According to HSE06 on HSE06+D3(BJ) geometries, an O atom (bonded to 3 Hf at 1.98 to 2.24 Å; 2.0 Å from the defect's centre; 1.4 Å into the amorphous HfO2 from the interface) at an O vacancy (charge +2; 1.5 Å into the amorphous HfO2 from the interface) in a stack of a-HfO2/ML-WSe2 (remark: one small model of the interface; includes a wider rearrangement of the stack) has an O IAO charge (ground state) of -0.78 e.
According to HSE06, an O atom (bonded to 2 Si at 1.62 to 1.63 Å with an angle of 143°; 4.3 Å from the defect's centre; 0.6 Å into the amorphous SiO2 from the interface) at a Si vacancy with added 2 H (charge 0; 3.4 Å into the Si from the interface) in a stack of SiO2/Si(001) stack (structure 3) (remark: one small model of the interface) has an O IAO charge (ground state) of -0.90 e.
According to HSE06, an O atom (bonded to 2 Ga at 1.89 to 1.97 Å and 1 Zn at 2.03 Å; 2.3 Å from the defect's centre; 2.3 Å into the amorphous InGaZnO4 from the interface) at N on O's site with added H (charge 0; 0.7 Å into the amorphous InGaZnO4 from the interface) in a stack of all-amorphous Al2O3-on-InGaZnO4 stack (remark: one small model of the interface; includes a wider rearrangement of the stack) has an O IAO charge (ground state) of -0.95 e.
At the HSE06 level, an O atom (bonded to 2 Si at 1.60 to 1.64 Å with an angle of 123°; 2.7 Å from the defect's centre; 2.3 Å into the amorphous SiO2 from the interface) at interstitial H (charge -1; 4.5 Å into the amorphous SiO2 from the interface) in a stack of all-amorphous Al2O3-on-SiO2 stack (remark: one small model of the interface) shows an O IAO charge (ground state) of -0.92 e.